Computed values

Ca7In3N2 (Cmmm)
functional: r²SCAN
imaginary dielectric function ε2 (interband only) at 0.5 eV: 5.1
imaginary dielectric function ε2 (interband only) at 0.75 eV: 5.7
imaginary dielectric function ε2 (interband only) at 1 eV: 6.8
imaginary dielectric function ε2 (interband only) at 1.25 eV: 5.5
imaginary dielectric function ε2 (interband only) at 1.5 eV: 9.1
imaginary dielectric function ε2 (interband only) at 2 eV: 9.8

LaAl6 (P4/nbm)
functional: r²SCAN
imaginary dielectric function ε2 (interband only) at 0.5 eV: 56
imaginary dielectric function ε2 (interband only) at 0.75 eV: 65
imaginary dielectric function ε2 (interband only) at 1 eV: 59
imaginary dielectric function ε2 (interband only) at 1.25 eV: 49
imaginary dielectric function ε2 (interband only) at 1.5 eV: 41
imaginary dielectric function ε2 (interband only) at 2 eV: 33

Mg8Au2Ge (Immm)
functional: r²SCAN
imaginary dielectric function ε2 (interband only) at 3 eV: 14
imaginary dielectric function ε2 (interband only) at 5 eV: 3.0

Sr2Pt4SnGe3 (P-4m2)
functional: r²SCAN
imaginary dielectric function ε2 (interband only) at 3 eV: 5.9
imaginary dielectric function ε2 (interband only) at 5 eV: 6.7

Sr2Au4InSi3 (P-4m2)
functional: r²SCAN
imaginary dielectric function ε2 (interband only) at 3 eV: 10
imaginary dielectric function ε2 (interband only) at 5 eV: 6.0

Sc4RhGa3 (Pmm2)
functional: r²SCAN
imaginary dielectric function ε2 (interband only) at 3 eV: 12
imaginary dielectric function ε2 (interband only) at 5 eV: 9.0

BaMg3Au (P21/m)
functional: r²SCAN
imaginary dielectric function ε2 (interband only) at 3 eV: 5.6
imaginary dielectric function ε2 (interband only) at 5 eV: 2.5

YPtSi3 (P2/m)
functional: r²SCAN
imaginary dielectric function ε2 (interband only) at 3 eV: 16
imaginary dielectric function ε2 (interband only) at 5 eV: 10

La4Ga2Ge5 (P2/m)
functional: r²SCAN
imaginary dielectric function ε2 (interband only) at 3 eV: 14
imaginary dielectric function ε2 (interband only) at 5 eV: 8.9

PbGaTeO6 (P-31c)
functional: r²SCAN
imaginary dielectric function ε2 (interband only) at 0.5 eV: 0.03
imaginary dielectric function ε2 (interband only) at 0.75 eV: 0.01
imaginary dielectric function ε2 (interband only) at 1 eV: 0.00
imaginary dielectric function ε2 (interband only) at 1.25 eV: 0.00
imaginary dielectric function ε2 (interband only) at 1.5 eV: 0.06
imaginary dielectric function ε2 (interband only) at 2 eV: 2.3

SrCu4Ag (F-43m)
functional: r²SCAN
imaginary dielectric function ε2 (interband only) at 3 eV: 7.3
imaginary dielectric function ε2 (interband only) at 5 eV: 4.2

SmGa2 (P6/mmm)
functional: r²SCAN
imaginary dielectric function ε2 (interband only) at 3 eV: 14
imaginary dielectric function ε2 (interband only) at 5 eV: 10

Sr2Ag7Al3 (P2/m)
functional: r²SCAN
imaginary dielectric function ε2 (interband only) at 0.5 eV: 69
imaginary dielectric function ε2 (interband only) at 0.75 eV: 45
imaginary dielectric function ε2 (interband only) at 1 eV: 26
imaginary dielectric function ε2 (interband only) at 1.25 eV: 19
imaginary dielectric function ε2 (interband only) at 1.5 eV: 13
imaginary dielectric function ε2 (interband only) at 2 eV: 7.9

Y5Ni2Se2 (Cmce)
functional: r²SCAN
imaginary dielectric function ε2 (interband only) at 3 eV: 9.8
imaginary dielectric function ε2 (interband only) at 5 eV: 7.6

YScGa6 (P-6m2)
functional: r²SCAN
imaginary dielectric function ε2 (interband only) at 3 eV: 20
imaginary dielectric function ε2 (interband only) at 5 eV: 8.8

Ba3In2Sn2 (C2/m)
functional: r²SCAN
imaginary dielectric function ε2 (interband only) at 3 eV: 12
imaginary dielectric function ε2 (interband only) at 5 eV: 5.5

La4Mg3Rh2 (P2/m)
functional: r²SCAN
imaginary dielectric function ε2 (interband only) at 3 eV: 9.7
imaginary dielectric function ε2 (interband only) at 5 eV: 6.0

ThPdAl (P-62m)
functional: r²SCAN
imaginary dielectric function ε2 (interband only) at 0.5 eV: 48
imaginary dielectric function ε2 (interband only) at 0.75 eV: 41
imaginary dielectric function ε2 (interband only) at 1 eV: 44
imaginary dielectric function ε2 (interband only) at 1.25 eV: 36
imaginary dielectric function ε2 (interband only) at 1.5 eV: 39
imaginary dielectric function ε2 (interband only) at 2 eV: 25

La2NiPt3Si4 (P-4m2)
functional: r²SCAN
imaginary dielectric function ε2 (interband only) at 0.5 eV: 58
imaginary dielectric function ε2 (interband only) at 0.75 eV: 39
imaginary dielectric function ε2 (interband only) at 1 eV: 32
imaginary dielectric function ε2 (interband only) at 1.25 eV: 19
imaginary dielectric function ε2 (interband only) at 1.5 eV: 15
imaginary dielectric function ε2 (interband only) at 2 eV: 12

AgAu2Al2 (P-1)
functional: r²SCAN
imaginary dielectric function ε2 (interband only) at 0.5 eV: 69
imaginary dielectric function ε2 (interband only) at 0.75 eV: 49
imaginary dielectric function ε2 (interband only) at 1 eV: 41
imaginary dielectric function ε2 (interband only) at 1.25 eV: 33
imaginary dielectric function ε2 (interband only) at 1.5 eV: 28
imaginary dielectric function ε2 (interband only) at 2 eV: 24

MnNi6Rh (P4/mmm)
functional: r²SCAN
imaginary dielectric function ε2 (interband only) at 3 eV: 15
imaginary dielectric function ε2 (interband only) at 5 eV: 5.6

Sc6Ru5Ir (Immm)
functional: r²SCAN
imaginary dielectric function ε2 (interband only) at 0.5 eV: 24
imaginary dielectric function ε2 (interband only) at 0.75 eV: 8.5
imaginary dielectric function ε2 (interband only) at 1 eV: 3.4
imaginary dielectric function ε2 (interband only) at 1.25 eV: 2.7
imaginary dielectric function ε2 (interband only) at 1.5 eV: 4.6
imaginary dielectric function ε2 (interband only) at 2 eV: 7.9

Sr4LaY3Te8 (R-3m)
functional: r2SCAN+rVV10
imaginary dielectric function ε2 (interband only) at 0.5 eV: 1.0
imaginary dielectric function ε2 (interband only) at 0.75 eV: 5.9
imaginary dielectric function ε2 (interband only) at 1 eV: 4.0
imaginary dielectric function ε2 (interband only) at 1.25 eV: 1.8
imaginary dielectric function ε2 (interband only) at 1.5 eV: 1.9
imaginary dielectric function ε2 (interband only) at 2 eV: 1.7

Zr2Fe3Ir (R-3m)
functional: r²SCAN
imaginary dielectric function ε2 (interband only) at 3 eV: 18
imaginary dielectric function ε2 (interband only) at 5 eV: 10

ordered Ga0.625Al0.375 (C2/m)
functional: r²SCAN
imaginary dielectric function ε2 (interband only) at 3 eV: 4.0
imaginary dielectric function ε2 (interband only) at 5 eV: 0.81

SrAu9In2 (R-3m)
functional: r²SCAN
imaginary dielectric function ε2 (interband only) at 0.5 eV: 102
imaginary dielectric function ε2 (interband only) at 0.75 eV: 59
imaginary dielectric function ε2 (interband only) at 1 eV: 34
imaginary dielectric function ε2 (interband only) at 1.25 eV: 29
imaginary dielectric function ε2 (interband only) at 1.5 eV: 18
imaginary dielectric function ε2 (interband only) at 2 eV: 11

Ti6Pb2O (P-3m1)
functional: r²SCAN
imaginary dielectric function ε2 (interband only) at 3 eV: 12
imaginary dielectric function ε2 (interband only) at 5 eV: 11

AgSn (Cmcm)
functional: r²SCAN
imaginary dielectric function ε2 (interband only) at 0.5 eV: 54
imaginary dielectric function ε2 (interband only) at 0.75 eV: 54
imaginary dielectric function ε2 (interband only) at 1 eV: 58
imaginary dielectric function ε2 (interband only) at 1.25 eV: 43
imaginary dielectric function ε2 (interband only) at 1.5 eV: 32
imaginary dielectric function ε2 (interband only) at 2 eV: 20

ordered LaGa1.5Al2.5 (Ibam)
functional: r²SCAN
imaginary dielectric function ε2 (interband only) at 3 eV: 21
imaginary dielectric function ε2 (interband only) at 5 eV: 6.7

MgAuAl (P-62m)
functional: r²SCAN
imaginary dielectric function ε2 (interband only) at 0.5 eV: 164
imaginary dielectric function ε2 (interband only) at 0.75 eV: 86
imaginary dielectric function ε2 (interband only) at 1 eV: 52
imaginary dielectric function ε2 (interband only) at 1.25 eV: 30
imaginary dielectric function ε2 (interband only) at 1.5 eV: 23
imaginary dielectric function ε2 (interband only) at 2 eV: 13

YIr2Ga3 (Cmcm)
functional: r²SCAN
imaginary dielectric function ε2 (interband only) at 0.5 eV: 28
imaginary dielectric function ε2 (interband only) at 0.75 eV: 31
imaginary dielectric function ε2 (interband only) at 1 eV: 37
imaginary dielectric function ε2 (interband only) at 1.25 eV: 26
imaginary dielectric function ε2 (interband only) at 1.5 eV: 21
imaginary dielectric function ε2 (interband only) at 2 eV: 18

Hf2Ni3Au (P4mm)
functional: r²SCAN
imaginary dielectric function ε2 (interband only) at 3 eV: 21
imaginary dielectric function ε2 (interband only) at 5 eV: 10